Simulation summary

We ran r2SCAN on Hf2ZrZn in P2/m and found that its calculated VBM–CBM gap is 0.00 eV.

We ran HSE06 on Ca5PbS6 in No. 12 and found that its calculated VBM–CBM gap is 3.34 eV.

We ran HSE06 on SrPaF6 in Fm-3m and found that its calculated VBM–CBM gap is 3.30 eV.

When VSb4O12 in No. 1 is calculated with HSE06, the calculated VBM–CBM gap is 2.83 eV.